Computed values

r2SCAN meta-GGA run on Pt6Ni2CoTi3 [P4/mmm, No. 123] finished: E_f = -0.80 eV per atom
r2SCAN+U run on Ti5IrO12 [I41md] finished: E_f = -2.88 eV per atom
r2SCAN meta-GGA run on CoMnN2 [I-42d], (110) surface finished: workfunction = 4.69 eV
r2SCAN0 run on Sr8Ca7AuO16 [C2/m] finished: computed band gap = 2.73 eV
r2SCAN meta-GGA run on Al6CON4 [P21, No. 4] finished: E_f = -1.56 eV per atom
r2SCAN meta-GGA run on Pb8Mo7O32As [P-4, No. 81] finished: volume = 14.7 Å³/atom
r2SCAN meta-GGA run on ZnBeS2 [P41212] finished: conduction-band density of states effective mass = 0.71 m_0, density of states effective mass of holes m_dh = 2.03 m_0, minimum interband spacing to the next-higher band over near-edge electron states = 0.17 eV, smallest principal value of the conduction-band effective mass tensor = 0.19 m_0, effective electron mass m_n* in the direction of largest mass = 1.43 m_0, magnitude of the exchange splitting of the conduction band edge = 0.00 eV
HSE06+D3 run on Na2CsSb [Pmmn, No. 59] finished: volume = 34.5 Å³/atom
the study of adsorption in HSE06 (starting from r2SCAN's structures) run on aluminum tantalate(110) [I41md, No. 109], slab: large finished: ΔE_ads(OH) at the HSE06 level = 1.56 eV
r2SCAN meta-GGA run on SnOsCo2Sc12Si2 [P-6, No. 174] finished: density = 4.68 g/cm³, decomposition energy ΔE_d (compound minus competing phases) = 118 meV per atom, crystal binding energy relative to isolated atoms = 4.76 eV per atom, N(E_F) = 0.53 per eV per atom
r2SCAN meta-GGA run on Al2FeB2 [P4/mbm, No. 127] finished: density = 4.58 g/cm³, decomposition energy ΔE_d (compound minus competing phases) = 68 meV per atom, crystal binding energy relative to isolated atoms = 4.97 eV per atom, N(E_F) = 0.30 per eV per atom
r2SCAN+rVV10 run on In2Sc2C [P-3m1, No. 164] finished: Wulff-averaged surface energy = 1.16 J m⁻², fractional area of the dominant set of symmetry-equivalent faces on the Wulff polyhedron = 45 %, flatness of the equilibrium crystal habit = 1, equilibrium crystal shape (ECS) elongation = 1.01, degree of sphericity of the equilibrium crystal habit = 0.89, formation energy of a 5-nanometer particle = -0.411 eV per atom